{"compound": "MgV2O5", "space_group": "Cmcm, no. 63", "system": "(023) surface", "method": "DFT (r2SCAN)", "surface energy per unit area [J m-2]": 0.92}
{"compound": "Rh4GeAs3", "space_group": "Pm, no. 6", "system": "(011) surface", "method": "the study of adsorption in HSE06+D4 (starting from r2SCAN's structures)", "remark": "on one of two sides that nearly tie", "E_ads(H) from HSE06+D4 [eV]": -0.18, "E_ads of CO (HSE06+D4) [eV]": -1.47, "difference in adsorption energies (H minus CO) at the HSE06-D4 level [eV]": 1.29}
{"compound": "Be2GeSiP4", "space_group": "I-4, no. 82", "method": "r2SCAN+rVV10", "magnetic moment per atom [μ_B/atom]": 0.00}
{"compound": "Ti2NbSn", "space_group": "Fm-3m, no. 225", "method": "DFT (r2SCAN)", "atomic volume [A^3/atom]": 17.8}
{"compound": "orthorhombic BaSiO3", "method": "DFT (r2SCAN)", "separation between the STH level and the top of the valence band [eV]": 2.52, "self-trapped hole (STH) binding energy [eV]": 0.99, "O-centered hole polaron level depth [eV]": 2.52}
{"compound": "TlNi2S2", "space_group": "I4/mmm, no. 139", "method": "r2SCAN, with faces that a learned potential relaxed and DFT didn't", "energy of formation of a 5 nm nanocrystal based on surface slabs optimised with an ML potential instead of DFT [eV per atom]": -0.316}
{"compound": "AgCuHgSiSe4", "space_group": "I-4, no. 82", "method": "hybrid DFT (HSE06)", "theoretical Eg (direct) [eV]": 0.91, "theoretical energy gap including spin-orbit interaction [eV]": 0.84, "ρ_calc [g/cm3]": 6.11, "formation energy with respect to competing phases [meV/atom]": 6}
{"compound": "W7Mo24Ge", "space_group": "Fm-3m, no. 225", "method": "DFT (r2SCAN)", "shear modulus [GPa]": 128, "modulus of elasticity in tension [GPa]": 333}